First-principles data

| formula | case | method | result | measured |
|---|---|---|---|---|
| W2SSe3 | freestanding sheet | HSE06@PBE | calculated minimum direct band gap 2.091 eV | - |
| wurtzite gallium(III) phosphide | - | DFT-PBEsol | shear modulus (VRH average) 52.58 GPa; E_Hill 130.7 GPa; E − E(Pa-3) -135.9 meV per atom; Hill-averaged Poisson ratio 0.243; empirically predicted hardness HV 7.940 GPa | GaP (F-43m): Young's modulus = 140 GPa, Poisson's ratio = 0.31 (single crystal), microindentation hardness = 9.2 GPa (300 K); GaP (zincblende, F-43m): shear modulus = 58 GPa (isotropic polycrystal average) |